Calculated properties

Q: What does DFT-r2SCAN give for C migration by the interstitial mechanism in HfSiO4 (space group I41/amd) (zircon-type, charge +4)?
A: The migration energy along [0 0 1] is 2.10 eV and the migration barrier ΔE_m in all three dimensions (upper limit) is 2.79 eV.